{"compound": "monoclinic hafnium(IV) oxide", "system": "W incorporated on the Hf sublattice next to a Hf-site vacancy, charge -3, spin 1/2, about C1 symmetry, nucleus: W with 7 O at 1.81 to 2.31 Å, part of the defect and with the most spin", "method": "PBEsol on HSE06 geometries", "remark": "transition-metal guests' couplings missed their lab check; the orbital term is left out, and may be large; the isotropic part lacks core polarization", "b(¹⁸³W) (hyperfine tensor with A∥ = a + 2b) [MHz]": -31.1}
{"compound": "ordered Hf0.5Zr0.5O2", "space_group": "Pc", "system": "W incorporated on the Hf sublattice next to an O-site vacancy, polar orthorhombic phase, Hf and Zr in alternate (001) planes, charge 0, spin 1, on the O site with 2 Hf and 2 Zr at a mean 2.19 Å, about C1 symmetry, nucleus: W with 6 O at 2.07 to 2.17 Å, part of the defect and with the most spin", "method": "DD-PBE0 on HSE06 geometries", "remark": "transition-metal guests' couplings missed their lab check; the orbital term is left out, and may be large; the isotropic part lacks core polarization", "b(¹⁸³W) (hyperfine tensor with A∥ = a + 2b) [MHz]": 7.36}
{"compound": "wurtzite gallium mononitride", "space_group": "P6_3mc", "system": "W incorporated on the Ga sublattice, charge +2, spin 1/2, about Cs symmetry, nucleus: W with 4 N at 1.91 to 1.94 Å, part of the defect and with the most spin", "method": "HSE06 hybrid DFT", "remark": "transition-metal guests' couplings missed their lab check; the orbital term is left out, and may be large; the isotropic part lacks core polarization; in a test radical the isotropic part was over 25% off the all-electron value", "b(¹⁸³W) (hyperfine tensor with A∥ = a + 2b) [MHz]": 28.2}